Compound; Symmetry; Case; Functional; Remark; Result
(100)-oriented Cd1 Ti1 surface; P4/nmm; 5.7 Å slab; PBEsol; -; "mean distance to the closest neighbouring atom 2.745 Å; distance between the top and bottom atomic planes of the slab 4.265 Å; minimum distance between any two atoms 2.626 Å"
copper indium oxide; P3m1; -; PBE; -; "electronic density of states near the Fermi level (within about 0.2 eV) 0.448 states/eV per atom; mean Fermi speed 1.865 10⁵ m/s"
O4 Pb1 Sn3; -; free-standing 2D crystal; revPBE+D3; doubtful; conduction band minimum below the vacuum level 1.36 eV
silicon disulfide; P21/c; B at the Si position (B_Si), 1 in every 12 substituted; r²SCAN+D3(BJ); -; "net spin magnetic moment per cell 1 μB; maximum site-projected spin moment 0.159 μB"
CuAuSn; I4/mmm; (001) surface, 13.0 Å film; MACE-MPA-0 (machine-learned potential); -; surface energy 0.50 J/m^2
Al1 As3 Ga6 In5 Sb9; Cm; -; r²SCAN; doubtful: the gap is so narrow that the bands may be crossed or inverted; calculated bandgap energy 0.10 eV
Hf1 Si6 Ta2; C222; neutral Hf vacancy (V_Hf), 36 atoms per supercell; r²SCAN; -; "mean radial shift ⟨Δr⟩ of the defect's first neighbours (negative if inward) -0.099 Å; maximum displacement of a host atom from its unrelaxed position 0.160 Å"
TaWC2; C2/m; (010) surface, 4.7 Å film; PBEsol; -; "mean distance to the closest neighbouring atom 2.123 Å; distance between the top and bottom atomic planes of the slab 3.210 Å; minimum distance between any two atoms 2.064 Å"